First-principles data

Formula & Space group & Functional & Remark & Hole mass (harmonic mean over directions) [m_e] \\
\hline
SnHfO3 & P21/m & mBEEF & doubtful & 1.133 \\